First-principles data

## RbLiSrCl4 [P21/m]
r²SCAN+rVV10 results
first-neighbor distance r(Li–Cl): 2.27 angstrom
first-neighbor distance r(Sr–Cl): 2.90 angstrom
first-neighbor distance r(Rb–Cl): 3.19 angstrom

## HfPt<sub>2</sub>Zn [Fm-3m]
DFT-r2SCAN results
first-neighbor distance r(Hf–Pt): 2.77 angstrom
first-neighbor distance r(Pt–Zn): 2.77 angstrom

## TlMnPdCl<sub>6</sub> [P1]
r²SCAN+U+rVV10 results
first-neighbor distance r(Mn–Cl): 2.23 angstrom
first-neighbor distance r(Pd–Cl): 2.28 angstrom
first-neighbor distance r(Tl–Cl): 3.08 angstrom

## LaScAu<sub>4</sub> [P4/mmm]
DFT-r2SCAN results
Au–Au nearest-neighbor distance: 2.81 angstrom
first-neighbor distance r(Sc–Au): 2.86 angstrom
first-neighbor distance r(La–Au): 3.15 angstrom

## Sc<sub>4</sub>Mg<sub>3</sub>Co [P4/mmm]
DFT-r2SCAN results
first-neighbor distance r(Sc–Co): 2.73 angstrom
first-neighbor distance r(Sc–Mg): 3.18 angstrom

## Rb<sub>2</sub>AgRhF<sub>6</sub> [Fm-3m]
DFT-r2SCAN results
first-neighbor distance r(Rh–F): 1.99 angstrom
first-neighbor distance r(Ag–F): 2.35 angstrom
first-neighbor distance r(Rb–F): 3.07 angstrom

## Cs2PdIrO6 [P-3m1]
DFT-r2SCAN results
first-neighbor distance r(Ir–O): 1.94 angstrom
first-neighbor distance r(Pd–O): 2.02 angstrom
first-neighbor distance r(Cs–O): 3.21 angstrom

## Mg2NiZn2 [C2/c]
DFT-r2SCAN results
first-neighbor distance r(Ni–Zn): 2.42 angstrom
first-neighbor distance r(Mg–Zn): 2.72 angstrom

## CsBe<sub>2</sub>Br<sub>5</sub> [C2]
r²SCAN+rVV10 results
first-neighbor distance r(Be–Br): 2.11 angstrom
first-neighbor distance r(Cs–Br): 3.68 angstrom

## FeNi14As [P4/mmm]
DFT-r2SCAN results
Ni–Ni nearest-neighbor distance: 2.46 angstrom
first-neighbor distance r(Fe–Ni): 2.48 angstrom
first-neighbor distance r(Ni–As): 2.49 angstrom

## Ag<sub>2</sub>Cu<sub>2</sub>F<sub>7</sub> [C2/m]
DFT-r2SCAN results
first-neighbor distance r(Cu–F): 1.85 angstrom
first-neighbor distance r(Ag–F): 2.21 angstrom

## VMn<sub>5</sub>Si<sub>2</sub> [R-3m]
DFT-r2SCAN results
Mn–Mn nearest-neighbor distance: 2.42 angstrom
first-neighbor distance r(Mn–Si): 2.42 angstrom
first-neighbor distance r(V–Mn): 2.45 angstrom

## Zr<sub>3</sub>FeCo<sub>8</sub> [R3m]
DFT-r2SCAN results
Co–Co nearest-neighbor distance: 2.40 angstrom
first-neighbor distance r(Zr–Co): 2.73 angstrom
first-neighbor distance r(Fe–Co): 2.76 angstrom

## FeAlCrO<sub>4</sub> [C2/c]
r²SCAN+U results
first-neighbor distance r(Al–O): 1.90 angstrom
first-neighbor distance r(Cr–O): 1.99 angstrom
first-neighbor distance r(Fe–O): 1.99 angstrom

## Sr<sub>2</sub>UPuN<sub>4</sub> [P2/m]
DFT-r2SCAN results
first-neighbor distance r(U–N): 2.25 angstrom
first-neighbor distance r(Pu–N): 2.44 angstrom
first-neighbor distance r(Sr–N): 2.67 angstrom

## YFe5 [F-43m]
DFT-r2SCAN results
Fe–Fe nearest-neighbor distance: 2.48 angstrom
first-neighbor distance r(Y–Fe): 2.91 angstrom